Simulation summary

compound  space group  system  functional  remark  result
alpha-Al2O3  R-3c  La on Al's site next to interstitial Cu, charge +3, spin 1, about C1 symmetry, nucleus: O with 4 Al at 1.90 to 2.13 Å and 1 Cu at 1.92 Å, 1.92 Å from the atom with the most spin  HSE06 hybrid DFT  -  isotropic ¹⁷O hyperfine coupling a -19.6 MHz; axial ¹⁷O hyperfine coupling b (A∥ = a + 2b) -15.1 MHz; net spin on the atom (in its Voronoi cell) 0.160 electrons; net s spin on the atom (in its PAW sphere) 0.006 electrons; net p spin on the atom (in its PAW sphere) 0.141 electrons
monoclinic hafnium oxide  P21/c, monoclinic  Sr incorporated on the Hf sublattice complexed with the Li interstitial (Sr(Hf)–Li(i)), charge 0, spin 1/2, about C1 symmetry, nucleus: O with 1 Li at 2.01 Å, 2 Hf at 2.02 to 2.10 Å, 1 O at 2.11 Å and 1 Sr at 2.46 Å, 2.11 Å from the atom with the most spin  DD-PBE0 on HSE06 geometries  this charge is never the stable one  isotropic ¹⁷O hyperfine coupling a -55.7 MHz; axial ¹⁷O hyperfine coupling b (A∥ = a + 2b) -71.2 MHz; quadrupole coupling eQVzz/h of ¹⁷O -6.43 MHz; net spin on the atom (in its Voronoi cell) 0.429 electrons
monoclinic zirconia  P21/c, monoclinic  Ir incorporated on the Zr sublattice (Ir(Zr)), charge +1, spin 1, about C1 symmetry, nucleus: O with 1 Ir at 1.98 Å and 2 Zr at 2.20 to 2.22 Å, 1.98 Å from the atom with the most spin  HSE06 hybrid DFT  the ground state is unsure  isotropic ¹⁷O hyperfine coupling a -5.03 MHz; axial ¹⁷O hyperfine coupling b (A∥ = a + 2b) -9.41 MHz; quadrupole coupling eQVzz/h of ¹⁷O -6.70 MHz; field-gradient asymmetry η 0.34; net spin on the atom (in its Voronoi cell) 0.104 electrons; net s spin on the atom (in its PAW sphere) 0.002 electrons